When CsMg3ZnPAs2 (Pmm2) is calculated with PET-OMat-S+D3(BJ) (machine-learned potential) (remark: without LO-TO splitting), the top optical phonon is 330 cm-1.
When LaAgSi (I41md) (+1.2% biaxial strain in the (001) plane) is calculated with DFT-r2SCAN (remark: without LO-TO splitting), the top optical phonon is 289 cm-1.
We ran HSE12 on triclinic AuPSeS (No. 1) and found that its hole mass (harmonic mean over directions) is 0.634 m_e.
We ran DFT-r2SCAN on BaPb3O4 (I4mm) (remark: doubtful: it relaxed to a cell whose proportions differ from the given one's by over 8%) and found that its mean electron mass is 0.71 m_e.